| Formula | Space group | Functional | Remark | Formation energy referenced to the C2/m phases of VO2 and TiO2 [meV atom⁻¹] |
|---|---|---|---|---|
| TiV3O8 | Cm | r²SCAN | doubtful: it includes the strain energy of another functional's geometry | 17.82 |
| TiVO4 | Cm | r²SCAN | doubtful: it includes the strain energy of another functional's geometry | 13.64 |